Nb2Mn3Al (10-11) surface in P6_3/mmc
functional: r²SCAN
surface energy: 2.37 J/m²